Compound  Method  Result
Ge: germanium with 2 N and 1 Si added, in charge state +2, structure 513b1f  Ours   (PBEsol)  energy relative to the starting structure -3.45 eV
GaAs with 2×10¹³ cm⁻³ Ge at +0.315% strain  VASP (r2SCAN)  binding energy E_b 28.0 meV; root-mean-square radius √⟨r²⟩ 3.54 nm; freezeout temperature 38.3 K